With r²SCAN+rVV10, we obtain for Ba8Cu3In4N5 (barium copper indium nitride) (Immm, #71) a reflectance at 450 nm of 39 %, a reflectance at 550 nm of 41 %, a reflectance at 633 nm of 40 % and a reflectance at 650 nm of 41 %.

With DFT (r2SCAN), we obtain for BaPtCuSb2 (barium platinum copper antimonide) (P4/nmm, #129) a reflectance at 450 nm of 40 %, a reflectance at 550 nm of 36 %, a reflectance at 633 nm of 34 % and a reflectance at 650 nm of 36 %.

With DFT (r2SCAN), we obtain for CaPt2GaAl (I-4m2) a reflectance at 450 nm of 47 %, a reflectance at 550 nm of 72 %, a reflectance at 633 nm of 73 % and a reflectance at 650 nm of 73 %.

With DFT (r2SCAN), we obtain for YRh4B4 (P42/nmc) a reflectance at 450 nm of 53 %, a reflectance at 550 nm of 51 %, a reflectance at 633 nm of 53 % and a reflectance at 650 nm of 54 %.

With DFT (r2SCAN), we obtain for intermetallic Ni2CuAl (Cmmm, #65) a reflectance at 450 nm of 52 %, a reflectance at 550 nm of 58 %, a reflectance at 633 nm of 62 % and a reflectance at 650 nm of 62 %.

Calculations on intermetallic La3Ni8Zn3 (Immm, #71) with DFT (r2SCAN) yield a reflectance at 450 nm of 53 %, a reflectance at 550 nm of 56 %, a reflectance at 633 nm of 58 % and a reflectance at 650 nm of 58 %.

With DFT (r2SCAN), we obtain for intermetallic MgCo2Al9 (P6/mmm, #191) a reflectance at 450 nm of 62 %, a reflectance at 550 nm of 61 %, a reflectance at 633 nm of 53 % and a reflectance at 650 nm of 52 %.

With DFT (r2SCAN), we obtain for La2YPt2AgIn3 (Amm2, #38) a reflectance at 450 nm of 48 %, a reflectance at 550 nm of 51 %, a reflectance at 633 nm of 56 % and a reflectance at 650 nm of 59 %.

With DFT (r2SCAN), we obtain for Pt3AgAu2 (P-3m1) a reflectance at 450 nm of 57 %, a reflectance at 550 nm of 62 %, a reflectance at 633 nm of 65 % and a reflectance at 650 nm of 65 %.

With DFT (r2SCAN), we obtain for ThSi2 (thorium silicide) (P6/mmm, #191) a reflectance at 450 nm of 62 %, a reflectance at 550 nm of 63 %, a reflectance at 633 nm of 66 % and a reflectance at 650 nm of 66 %.

Calculations on intermetallic Fe2ZnAl3 (P4/mmm, #123) with DFT (r2SCAN) yield a reflectance at 450 nm of 47 %, a reflectance at 550 nm of 52 %, a reflectance at 633 nm of 53 % and a reflectance at 650 nm of 52 %.

With DFT (r2SCAN), we obtain for Ca2Rh4GaSn3 (P-4m2) a reflectance at 450 nm of 51 %, a reflectance at 550 nm of 56 %, a reflectance at 633 nm of 61 % and a reflectance at 650 nm of 63 %.

With DFT (r2SCAN), we obtain for Sc3NiAg (Fmmm) a reflectance at 450 nm of 43 %, a reflectance at 550 nm of 43 %, a reflectance at 633 nm of 54 % and a reflectance at 650 nm of 55 %.

Calculations on SrRh2GeSi (P4/nmm, #129) with DFT (r2SCAN) yield a reflectance at 450 nm of 46 %, a reflectance at 550 nm of 49 %, a reflectance at 633 nm of 61 % and a reflectance at 650 nm of 63 %.

With DFT (r2SCAN), we obtain for Ca2Pt2InGe3 (Cm) a reflectance at 450 nm of 47 %, a reflectance at 550 nm of 47 %, a reflectance at 633 nm of 46 % and a reflectance at 650 nm of 46 %.

With DFT (r2SCAN), we obtain for YZnGe (P63/mmc) a reflectance at 450 nm of 47 %, a reflectance at 550 nm of 50 %, a reflectance at 633 nm of 54 % and a reflectance at 650 nm of 54 %.